DFT results

Task: estimate the DFT (PBEsol) result for the (100) surface of CaPdAlSi2 (I-4m2) (6.1 Å film).
Answer: surface energy σ 1.29 J m-2

Q: What does MACE-MPA-0 (machine-learned potential) give for a (010)-oriented PdIn2 surface (Fddd) (d_slab = 12.3 Å)?
A: The surface energy σ is 0.64 J m-2.

Q: What does rev-vdW-DF2 give for the (100) surface of TaW2B4 (Immm) (7.7 Å film) (remark: doubtful: it includes the strain energy of another functional's geometry)?
A: The surface energy σ is 3.49 J m-2.

Q: What does HISS give for a (100)-oriented Rb2PdH4 surface (P4_2/mnm) (d_slab = 11.6 Å) (remark: doubtful: it includes the strain energy of another functional's geometry)?
A: The surface energy σ is 0.19 J m-2.

Q: What does PET-OMAD-S (machine-learned potential) give for a (100)-oriented BaPd2InGe surface (P4/nmm) (d_slab = 6.7 Å)?
A: The surface energy σ is 0.74 J m-2.

Q: What does HSE06 hybrid DFT give for a (110)-oriented CsCl-type YAl surface (d_slab = 12.6 Å) (remark: doubtful: it includes the strain energy of another functional's geometry)?
A: The surface energy σ is 1.17 J m-2.

Task: estimate the DFT (PBEsol) result for a (11-20)-oriented MoN2 surface (P-6m2) (d_slab = 11.5 Å).
Answer: surface energy σ 3.33 J m-2

Task: estimate the HSE06 hybrid DFT result for a (101)-oriented Y5NiAu4 surface (P4/mmm) (d_slab = 6.9 Å) (remark: doubtful: it includes the strain energy of another functional's geometry).
Answer: surface energy σ 1.14 J m-2